First-principles data

a free-standing (111) film of 5 cation layers cut from polar orthorhombic (Pca21) ZrO2 (polar axis c, with 1 H2O taken up on each face per 46 Å² cell) was studied in r2SCAN+rVV10 (remark: not checked against measurements; it may have no barrier to the lower form; only metastable), where its projection of the mid-slab polar displacement onto its bulk direction, normalized by the bulk magnitude equals 67 %, its mid-film cation–anion polar displacement (in-plane magnitude) equals 0.195 Å and its cation off-centring towards the positive face, measured relative to the anions at the film centre equals 0.063 Å.
Within r2SCAN+rVV10, a Pca2_1 HfO2 (111) slab in vacuum (2 cation layers) (polar axis c, with 4 H2O taken up on each face and 1 × (H⁺ taken off on the positive face and H⁺ added on the negative face) per 45 Å² cell) (remark: not checked against measurements) is found to have a projection of the mid-slab polar displacement onto its bulk direction, normalized by the bulk magnitude of 103 %, a mid-film cation–anion polar displacement (in-plane magnitude) of 0.232 Å and a cation off-centring towards the positive face, measured relative to the anions at the film centre of 0.184 Å.